compound & case & theory & remark & result \\
\hline
bare W(110) & reaction [C2H5O]* + Mo(cht)(CO)3 → [C2H5O]Mo(cht)(CO)2* + CO (Mo(cht)(CO)3 = tricarbonyl(cycloheptatriene)molybdenum) at a full inhibitor layer of ethanol (bound by EtOH → C2H5O* + ½ H2; 6.7 per nm²), 1.48 nm² cell & optB88-vdW//r²SCAN+rVV10 & not checked against measurements; from a constrained structure, not a true saddle & TS energy relative to separated reactants 4.16 eV; surface reaction barrier starting from the adsorbed state 4.90 eV \\
bare Cu(111) & reaction SiH3(NSi2H6) → SiH3* + NSi2H6* at a full inhibitor layer of aniline (bound by aniline → C6H6N* + ½ H2; 5.4 per nm²), less one molecule per cell,, 1.48 nm² cell & r²SCAN+rVV10 & the inhibitors move aside, over an unknown barrier & length of the reacting Si–N bond in the transition-state structure 2.21 angstrom; length of the reacting Si–Cu bond in the transition-state structure 2.96 angstrom; length of the reacting N–Cu bond in the transition-state structure 2.01 angstrom \\
clean ruthenium (0001) surface & reaction Co(CO)3(NO) → Co(CO)2(NO)* + CO* at a full inhibitor layer of (dimethylamino)trimethylsilane (bound by SiMe3(NMe2) → SiC5H14N* + ½ H2; 1.9 per nm²), less one molecule per cell,, in-plane cell area 1.57 nm², pressure of the gas 10 Pa & transition-state theory on r²SCAN+rVV10 & not checked against measurements; an unconfirmed saddle; with estimated vibrations & lg(r_net / s⁻¹) per site, competing pathways excluded, T = 150 °C 4.3; lg(r_net / s⁻¹) per site, competing pathways excluded, T = 250 °C 4.2; lg(r_net / s⁻¹) per site, competing pathways excluded, T = 350 °C 4.0 \\
clean TiN(100) & dicarbonyl(cyclopentadienyl)(ethyl)ruthenium adsorbed, slab cell with a surface area of 1.16 nm² & r²SCAN+rVV10 & - & change in the surface-normal dipole moment per cell on adsorption, positive if its positive end is on the vacuum side -0.12 e Å; work function change upon adsorption 0.16 eV; adsorption-energy ZPE correction -0.04 eV; entropy change on adsorption (harmonic approximation, 250 °C, 1 bar) -221 J/(mol K) \\
methylated amorphous SiO2 with 2.8 × 10¹⁴ Si-CH3/cm² and 1.4 × 10¹⁴ OH/cm² (SiOCH model) & reaction OH* + Si(OH)(OtBu)3 → C12H27O4Si* + H2O (Si(OH)(OtBu)3 = tris(tert-butoxy)(hydroxy)silane) at a full inhibitor layer of (dimethylamino)trimethylsilane (bound by SiMe3(NMe2) + H* → SiC3H9* + C2H7N; 0.7 per nm²), in-plane cell area 1.45 nm², pressure of the gas 10 Pa & transition-state theory on optB88-vdW//r²SCAN+rVV10 & not checked against measurements; one patch of a glass that a learned potential made; the slab may have a lower form; with estimated vibrations & Arrhenius activation energy for reaction from the adsorbed state (250 °C) 1.76 eV; lg(k/s⁻¹) for the reaction starting from the adsorbed state, 250 °C -4.8; base-10 logarithm of the reverse rate coefficient in s⁻¹ at 250 °C 9.6; log10 of the reactive sticking probability at 250 °C -13.3 \\
bare a-HfO2 & reaction [C6H6N]* + Ru(tmm)(CO)3 → [C6H6N]Ru(tmm)(CO)2* + CO (Ru(tmm)(CO)3 = tricarbonyl(trimethylenemethane)ruthenium) at a full inhibitor layer of aniline (bound by aniline → C6H6N* + H*; 1.7 per nm²), less one molecule per cell,, slab cell with a surface area of 1.19 nm² & ωB97M-V//r²SCAN+rVV10 & not checked against measurements; one patch of a glass that a learned potential made; the reference layer relaxed to a lower form & energy change of reaction from isolated reactants to adsorbed products -0.50 eV; reaction energy including product desorption, relative to the separated reactants -0.25 eV \\
amorphous MoO3 with 4.1 OH per nm² (a model of molybdenum's native oxide) & reaction Ru(tmm)(CO)3 → Ru(tmm)(CO)2* + CO (Ru(tmm)(CO)3 = tricarbonyl(trimethylenemethane)ruthenium) at a full inhibitor layer of (dimethylamino)trimethylsilane (bound by SiMe3(NMe2) + H* → SiC3H9* + C2H7N; 2.7 per nm²), 1.46 nm² cell & rev-vdW-DF2//r²SCAN+rVV10 & not checked against measurements; one patch of a glass that a learned potential made & ΔETS, inhibited minus uninhibited surface, each at its best site 0.79 eV \\
Si0.5Ge0.5(100) with Si-OH and Ge-H on every dimer, zigzagging between the two sides of the row & reaction O-[C3H9Si]* + MoO2Cl2 → O-MoOCl2(O[C3H9Si])* at a full inhibitor layer of (dimethylamino)trimethylsilane (bound by SiMe3(NMe2) + H* → SiC3H9* + C2H7N; 3.3 per nm²), less one molecule per cell,, in-plane cell area 1.22 nm², pressure of the gas 10 Pa & transition-state theory on HSE06-D3(BJ)//r²SCAN+rVV10 & not checked against measurements; one random arrangement of the alloy; the product can fall back, so it assumes a further step that takes 1 s; with estimated vibrations & lg(r_net / s⁻¹) per site, competing pathways excluded, T = 250 °C -11.7; lg(r_net / s⁻¹) per site, competing pathways excluded, T = 400 °C -12.3; lg(r_net / s⁻¹) per site, competing pathways excluded, T = 550 °C -12.7 \\
amorphous Al2O3 surface bearing 7.2 OH groups per nm² & reaction WF6 → WF5* + F* at a full inhibitor layer of (dimethylamino)trimethylsilane (bound by SiMe3(NMe2) + H* → SiC3H9* + C2H7N; 2.7 per nm²), in-plane cell area 1.11 nm², pressure of the gas 10 Pa & transition-state theory on rev-vdW-DF2//r²SCAN+rVV10 & not checked against measurements; one patch of a glass that a learned potential made; the product can fall back, so it assumes a further step that takes 1 s; the slab has a lower form; with estimated vibrations & lg(r_net / s⁻¹) per site, competing pathways excluded, T = 250 °C -23.4; lg(r_net / s⁻¹) per site, competing pathways excluded, T = 400 °C -21.1; lg(r_net / s⁻¹) per site, competing pathways excluded, T = 550 °C -19.6 \\